First-principles data

compound  space group  case  theory  remark  CBM effective mass [m₀]  expt.
CsBaP  No. 129  -  DFT-PBEsol  -  0.31  -
SrPtCl6  No. 166  -  optB88-vdW  doubtful  0.41  -
In3Al2PSb4  C2  -  DFT-HSE06  -  0.07  -
C10H8Cl2CuI2N2  P-1  -  DFT-r2SCAN  doubtful: the result may have an error that comes from the set-up or the analysis  3.50  -
RbMg4Sb3  P4/mmm  +1% uniaxial strain along [001]  DFT-PBEsol  -  0.36  -
AgBi2S3Cl  P21/m  +2% biaxial strain in the (001) plane, other dimensions held  DFT-PBEsol  -  0.31  -
Ca2AlTaO6  No. 225  on the lattice of Sr2AlTaO6  DFT-PBEsol  -  0.78  -
beta-acetonitrile (C2H3N)  Cmc21  at 1 GPa  r²SCAN+D3(BJ)  -  1.09  -
α-cristobalite GeO2  -  -  WC  -  0.46  -
KInP2S7  No. 5  at 0.5 GPa  DFT-r2SCAN  -  1.57  -
InScGe2O7  C2  -  revTPSS  -  0.36  -
α-Bi2Te3  -  -  HSE06+D3  -  0.12  electron mass 0.58 m_e (tetradymite, density-of-states)
CaTiAs2O8  C2/m  on the lattice of CaTiP2O8  DFT-PBEsol  doubtful  1.36  -
matlockite-type BiOBr  -  -  HSE06+D3  -  0.35  -
BaIn2SnO6  R-3  -  HLE17  -  0.42  -
Mg2Pb2Zn3S7  Cm  -  DFT-r2SCAN  -  0.80  -
CsBe4As3  No. 123  -1.5% uniaxial strain along [001]  mBEEF  -  0.25  -
Ti2SnHfS8  No. 156  -  rev-vdW-DF2  doubtful: the gap is so narrow that the bands may be inverted  0.81  -
TaNb2VO10  Cm  at 8 GPa  DFT-PBEsol  -  0.63  -
YBO2Se  No. 36  -  DFT-r2SCAN  -  1.30  -
C3H5AuClN  No. 11  at 8 GPa  HSE06+D3  -  1.45  -
ordered AgAl0.25Ga0.75S2  No. 5  -  DFT-r2SCAN  -  0.20  -
Na2NiO2  No. 71  -0.5% biaxial strain in the (100) plane  mBJ  -  2.09  -
MgMnBr6  No. 149  -  DFT-PBEsol  -  1.27  -
CB4Cl6O  No. 160  at 1.5 GPa  GLLB-SC  -  3.41  -
AcInOTe2  No. 129  -  DFT-r2SCAN  -  0.90  -
ordered Ba0.25Sr0.5Ca0.25S  No. 65  -3% biaxial strain in the (001) plane  DFT-PBEsol  doubtful  0.40  -
BeMg3S4  No. 121  -  DFT-PBEsol  -  0.44  -
MgZn2InGaO6  Pm  -  DFT-PBEsol  -  0.20  -
C15H7Cl2N4O2  No. 14  at 2 GPa  rVV10  doubtful: the gap is so narrow that the bands may be inverted  0.65  -
Kr  P63/mmc  -  MS-B86bl  -  0.55  Kr (solid, Fm-3m): electron mass 0.5 m_e (from Wannier series of methyl iodide impurity, impurity absorption spectra)
MgSn2I6  No. 12  -  r²SCAN+rVV10  -  0.44  -